With RPBE//r2SCAN+rVV10, we obtain for the reaction Al* + 3 F* + 3 Htfac(g) → Al vacancy + Al(tfac)3(g) + 3 HF(g) (tfac = trifluoroacetylacetonate) at a top Al atom (originally bonded to 5 F) on 5-fold site of α-AlF3(01-12) (lateral cell area of 1.92 nm²) (remark: r2SCAN+rVV10 missed its lab check on which materials etch) an overall reaction energy, normalized per atom removed of 2.99 eV.
Calculations on the reaction Zr* + 4 F* + 4 Hacac(g) → Zr vacancy + Zr(acac)4(g) + 4 HF(g) at a top Zr atom (originally bonded to 6 F; already out on the surface, 6.4 Å from its lattice site) on fluorinated monoclinic ZrO2(-111), with 18.0 F per nm² (in a rebuilt form of the surface, 1.33 nm² cell) with RPBE//r2SCAN+rVV10 (remark: r2SCAN+rVV10 missed its lab check on which materials etch; the surface has many rebuilt forms, and lower ones may exist; the surface is metastable, as it has a lower form) yield an overall reaction energy, normalized per atom removed of 2.88 eV.
Calculations on the etch reaction CuCl(s) + HBr(g) → CuBr(g) + HCl(g) of CuCl (bulk) [F-43m] with HSE06-D3(BJ)//r2SCAN+rVV10 (remark: only r2SCAN+rVV10 has a lab check's verdict) yield an overall reaction energy, normalized per atom removed of 2.32 eV.
Calculations on the reaction Li* + F* + H2O(g) → Li vacancy + Li(OH)(g) + HF(g) at a top Li atom (originally bonded to 5 F) on (100) facet of LiF (lateral cell area of 1.18 nm²) with r2SCAN+rVV10 (remark: this method missed its lab check on which materials etch) yield an overall reaction energy, normalized per atom removed of 4.95 eV.
With r2SCAN+rVV10, we obtain for the reaction La* + 3 F* + 3 Hdmae(g) → La vacancy + La(dmae)3(g) + 3 HF(g) (dmae = 2-dimethylaminoethoxide) at a top La atom (originally bonded to 9 F) on (0001) facet of LaF3 (lateral cell area of 1.33 nm²) (remark: this method missed its lab check on which materials etch) an overall reaction energy, normalized per atom removed of 6.87 eV.
With r2SCAN+rVV10, we obtain for the etch reaction HfF4(s) + N2H4(g) → HfF4(N2H4)(g) of HfF4 (bulk) [C2/c] an overall reaction energy, normalized per atom removed of 1.56 eV.
With RPBE//r2SCAN+rVV10, we obtain for the reaction Y* + 3 F* + 2 Ga(NMe2)3(g) → Y vacancy + YF(NMe2)2(g) + 2 GaF(NMe2)2(g) at a top Y atom (originally bonded to 3 O and 3 F) on fluorinated bixbyite Y2O3(111), with 3.1 F per nm² (1.94 nm² cell) (remark: r2SCAN+rVV10 missed its lab check on which materials etch) an overall reaction energy, normalized per atom removed of 7.18 eV.
With r2SCAN+rVV10, we obtain for the reaction Hf* + 4 F* + 3 Ga(NMe2)3(g) → Hf vacancy + HfF(NMe2)3(g) + 3 GaF(NMe2)2(g) at a top Hf atom (originally bonded to 6 F) on (-111) facet of HfF4 (lateral cell area of 1.78 nm²) (remark: this method missed its lab check on which materials etch) an overall reaction energy, normalized per atom removed of 4.20 eV.